Simulation summary

We ran LAK on r2SCAN geometries on a Zn atom (bonded to 3 O and 1 H; to 4 O without the defect; 1.69 Å from the defect) at interstitial H (charge -1; as H on metal; nearest metals Zn at 1.7 Å, Zn at 1.7 Å, Ga at 2.8 Å, Zn at 3.4 Å and Ga at 3.5 Å) in amorphous form of InGaZnO4 (remark: such values missed their lab check; a learned potential made the glass; usually not the lowest form at this charge; includes a lasting rearrangement of the glass; the sign means little, as η is near 1) and found that its ⁶⁷Zn NMR quadrupolar coupling parameter C_Q is -21.4 MHz.